Computed values

the reaction Ru(dmpd)2(g) + 3 CH3CH(CH3)OH(g) → Ru(s) + 3 CH3C(CH3)O(g) + 7 C2H4(g) (dmpd: 2,4-dimethylpentadienyl) was studied in CCSD(T) with measured sublimation enthalpies, where its reaction enthalpy at 298 K equals 4.15 eV.

Within rev-vdW-DF2, substitutional Br at the Ni site 2.1 Å below the Al/Ni-terminated NiAl(110) surface (remark: this method missed its lab check on pure metals; metastable, as a structure with a displaced host atom lies over 1 eV lower) is found to have a substitution energy (Br taken from gaseous HBr minus ½ H2, Ni returned to ferromagnetic solid Ni) of 3.86 eV and a segregation energy (from the like site 4.2 Å deep, negative if this site is favored) of -0.87 eV.

An oxygen–aluminum divacancy in theta-aluminium oxide (charge +2, spin 3/2, on the Al site with 4 O at a mean 1.77 Å and the O site with 3 Al at a mean 1.83 Å, about Cs symmetry, nucleus: Al with 4 O at 1.75 to 1.80 Å, 3.39 Å from the atom with the most spin, mean of 2 alike) was studied in r²SCAN on HSE06 geometries (remark: the ground state is unsure; the isotropic part lacks core polarization), where its isotropic ²⁷Al hyperfine coupling a equals -5.09 MHz and its axial ²⁷Al hyperfine coupling b (A∥ = a + 2b) equals 0.23 MHz.

Within LAK + Boltzmann transport with a constant mean free path, Chevrel phase CaMo₆S₈ (r2SCAN structure) (remark: the same calculation in r2SCAN missed its lab check) is found to have an apparent carrier density from the size of the mean Hall coefficient at 295 K of 0.874 ×10²² cm⁻³ and a Hall mobility at 295 K per nm of mean free path of 1.97 cm²/(V s).

AlH3(N(CH3)3) adsorbed on Ir(111) precovered with 11.6 Al per nm² (1.03 nm² cell) was studied in RPBE//rev-vdW-DF2 (remark: the same calculation in rev-vdW-DF2 missed its lab check on clean surfaces; the surface itself rearranges; an adsorbed state may be short-lived; it may split as it lands; the search may have missed a lower arrangement of the layer), where its change in adsorption energy from the clean surface (positive if weaker) equals 2.77 eV.

Ti-doped tetragonal HfO₂ (P42/nmc) with 6.25% of the cation sites substituted (clamped to the polar phase's (001) plane at -2% biaxial strain, in its own lowest orientation, one quasi-random Hf30Ti2O64 cell) was studied in r²SCAN+rVV10 (remark: the tetragonal cell is distorted, and is tetragonal only on average), where its effective coordination number of Ti equals 4.7, its mean bond length of Ti equals 1.899 Å, its effective coordination number of Hf equals 6.5, its mean bond length of Hf equals 2.113 Å, its effective coordination number of O equals 3.2 and its mean bond length of O equals 2.100 Å.

Within LAK on r²SCAN geometries, an O atom (bonded to 2 In and 1 Ga; 3.97 Å from the defect) at interstitial H (charge +1; as a hydroxyl; nearest metals Ga at 2.4 Å, In at 2.6 Å, In at 2.9 Å, In at 2.9 Å and In at 3.1 Å) in amorphous In-Ga-Zn oxide (In:Ga:Zn = 3:2:1) (remark: such values missed their lab check; a learned potential made the glass; includes a lasting rearrangement of the glass) is found to have a quadrupole coupling C_Q of ¹⁷O of 4.77 MHz.

The reaction Si-O + H2O → Si-OH + H-O of one molecule with one Si-O bond in regular-density glassy SiO₂ (structure created by bond switching) (at one 1.6 Å bond picked as typical, with the attacked Si bonded to 4 O, and the leaving O to 2 Si at an angle of 156° to the bond) was studied in PBE0-D3(BJ) on r²SCAN+rVV10 geometries (remark: the glass is a bond-switching model), where its calculated gap of the cell at Γ (before the molecule comes) equals 8.32 eV, its calculated gap of the cell at Γ (with the molecule beside it, before it reacts) equals 7.71 eV, its calculated gap of the cell at Γ (at the transition state) equals 7.92 eV and its calculated gap of the cell at Γ (in the product) equals 8.17 eV.

an isolated aluminum adatom on TiN(111) with NH groups filling all nitrogen sites of the next growth layer was studied in RPBE (remark: the same calculation in r2SCAN+rVV10 missed its lab check on metal adatoms; an idealized termination), where its adsorption energy from the free atom (negative if bound) equals -2.830 eV.

the gas-phase dissociative electron attachment e⁻ + Hf(SiMe3)Cl3 → HfCl3 + SiMe3⁻ was studied in r²SCAN-D4//ωB97X-D3(BJ) (remark: not checked against measurements), where its thermochemical threshold energy at 0 K equals 1.84 eV.

Within rev-vdW-DF2, Cu6 cluster on H-terminated Si(111) (one H per top Si atom) (lowest form found, unreacted with the surface) (remark: the same calculation in r2SCAN+rVV10 missed its lab check; an atom lies within the surface; includes the cost of raising sunken adatoms to the surface; a larger cell may hold a lower, longer shape; rests on an intact structure that is metastable against reacting with the surface) is found to have a binding energy per atom against isolated adatoms (positive if bound) of 0.69 eV and an energy to detach one atom as an isolated adatom of 1.48 eV.

a Si dangling bond (backed by three C) near the interface of nitrided SiO2 on the polar faces of 4H-SiC (0.7 Å into the 4H-SiC from interface 1, the Si face, (0001), of 4H-SiC against nitrided SiO2, total charge 0, reaction: Si-H → bare Si + H in a nearby bond) was studied in RPBE + transition-state theory with a kT/h prefactor (remark: one path at one site in one model; the bonds that change differ from those named; the same calculation in HSE06 missed its lab check), where its log10 of the zero-point-corrected forward rate per second (at 125 °C) equals -41.0, its log10 of the zero-point-corrected forward rate per second (at 400 °C) equals -18.7, its log10 of the zero-point-corrected reverse rate per second (at 125 °C) equals 7.8 and its log10 of the zero-point-corrected reverse rate per second (at 400 °C) equals 10.1.

the Si adatom on Os/Si-terminated CsCl-type OsSi(110) (ideal cut) was studied in PBEsol + transition-state theory with r²SCAN vibrations (remark: the same calculation in r2SCAN missed its lab check on pure metals' adatoms; this ideal face wouldn't be stable in equilibrium), where its log10 of the defect's own diffusion coefficient in cm²/s at 300 °C (along [001]) equals -9.1, its log10 of the surface mass-transport diffusivity δD in cm³/s at 100 °C (along [001], stoichiometric crystal) equals -23.8, its log10 of the surface mass-transport diffusivity δD in cm³/s at 300 °C (along [001], stoichiometric crystal) equals -19.2 and its log10 of the surface mass-transport diffusivity δD in cm³/s at 400 °C (along [001], stoichiometric crystal) equals -17.9.

Within RPBE//rev-vdW-DF2, WSi₂(s) growth from the gas-phase reactants W(C₆H₆)₂ + 2 SiHCl₃ + 2 H₂ with 2 C₆H₆ and 6 HCl as gaseous by-products (remark: this method missed its lab check, putting depositions too far uphill) is found to have an electronic reaction energy of 0.45 eV, a reaction free energy with each gas at 1 bar (200 °C) of -1.58 eV, a reaction free energy with each gas at 1 bar (300 °C) of -2.00 eV and a reaction free energy with each gas at 1 bar (400 °C) of -2.42 eV.

Within ωB97X-D3(BJ), the transition state of the gas-phase abstraction GaF3 + CH3 → GaF2 + CH3F (doublet path) is found to have a Ga-F distance (breaking bond) of 1.87 Å, a Ga-F Mayer bond order (breaking bond) of 0.63, a C-F distance (forming bond) of 1.84 Å and a C-F Mayer bond order (forming bond) of 0.28.

the gas-phase dissociative ionization e⁻ + V(NMe2)4 → V(NMe2)3⁺ + NMe2 + 2 e⁻ was studied in r²SCAN-D4//ωB97X-D3(BJ) (remark: not checked against measurements), where its thermochemical threshold energy at 0 K equals 8.63 eV.

Within ωB97X-D3(BJ), gaseous Ru(CO)⁺ (quartet, cation of: carbonylruthenium) is found to have a Hirshfeld charge on the Ru atom of 0.86 e, a Hirshfeld charge on the carbonyl ligand of 0.14 e, a Hirshfeld spin population on the Ru atom of 2.97 and a Hirshfeld spin population on the carbonyl ligand of 0.03.

wurtzite AlN with Ga on 12.5% of the cation sites and La on 12.5% of the cation sites (stress-free, one quasi-random Al36Ga6La6N48 cell) was studied in DFT (PBEsol) (remark: the same calculation in r2SCAN+rVV10 missed its lab check), where its optical permittivity perpendicular to c equals 5.59 and its optical permittivity along c equals 5.73.

A substitutional Hf dopant in cubic carbon (C) (Fd3̄m, cubic) (net spin 0 μB at charge 0 and 1 μB at charge -1) was studied in HISS, where its mass-weighted displacement ΔQ between the charge states (0/-1) equals 5.76 amu^½ Å and its largest displacement of an atom between the charge states (0/-1) equals 0.40 Å.

Within r2SCAN meta-GGA, a Zn atom (bonded to 4 O; 2.30 Å from the defect) at interstitial H (charge -1; as a hydroxyl; nearest metals Zn at 2.3 Å, Zn at 2.3 Å, Ga at 2.5 Å, Ga at 2.8 Å and In at 3.0 Å) in amorphous In-Ga-Zn-O (In:Ga:Zn = 1:1:2) (remark: such values missed their lab check; a learned potential made the glass; metals trap two of the electrons, and in HSE06 such forms are almost never as stable as charge +1) is found to have a quadrupole coupling C_Q of ⁶⁷Zn of 18.1 MHz and a field-gradient asymmetry η of 0.43.

tetragonal CuAuSn (I4/mmm, tetragonal) was studied in r²SCAN + Boltzmann transport with electron-phonon scattering (remark: this method missed its lab check on Hall coefficients for a constant mean free path), where its ordinary weak-field Hall coefficient at 295 K (negative if electron-like) (field along a) equals -1.41 ×10⁻¹⁰ m³/C, its ordinary weak-field Hall coefficient at 295 K (negative if electron-like) (field along c) equals -0.845 ×10⁻¹⁰ m³/C, its ordinary weak-field Hall coefficient at 295 K (negative if electron-like) (averaged over directions) equals -1.22 ×10⁻¹⁰ m³/C and its phonon-limited Hall mobility at 295 K (from the means over directions) equals 11 cm²/(V s).

An O atom (bonded to 3 In at 2.07 to 2.22 Å) in amorphous indium-zinc oxide (5:1 In:Zn) (defect-free, quenched sample 2) was studied in r2SCAN meta-GGA (remark: such values missed their lab check; a learned potential made the glass), where its quadrupole coupling C_Q of ¹⁷O equals 4.18 MHz and its field-gradient asymmetry η equals 0.20.

Within a collision-limit estimate on r²SCAN-D4//PBE0-D3(BJ), the gas-phase reaction MoEt6 → MoEt5 + Et (remark: not checked against measurements; at the collision or kT/h limit) is found to have a log10 of an upper bound on the high-pressure rate constant in s⁻¹ (200 °C) of 13.0 and a log10 of an upper bound on the high-pressure rate constant in s⁻¹ (300 °C) of 13.1.

An O atom (bonded to 2 In, 1 Ga and 1 Zn; 2.78 Å from the defect) at an O vacancy holding one H (charge +1; as H on metal; the missing O was bonded to 1 In, 1 Ga and 1 Zn; nearest metals Zn at 1.8 Å, In at 2.0 Å, Ga at 2.8 Å, Zn at 3.0 Å and Zn at 3.3 Å) in amorphous InGaZnO₄ with a low mass density of 5.24 g cm⁻³ was studied in HSE06 on r²SCAN geometries (remark: such values missed their lab check; a learned potential made the glass; the structure isn't a minimum in HSE06), where its quadrupole coupling C_Q of ¹⁷O equals 3.43 MHz.